First-principles data

When Ba2Zn2Sn [C2/c, no. 15] is calculated with SevenNet-0 (machine-learned potential), the bulk modulus is 27 GPa.

We ran GW (G0W0@HSE06) on Ga2In4P5As [P3m1, no. 156] and found that its calculated band gap is 1.15 eV.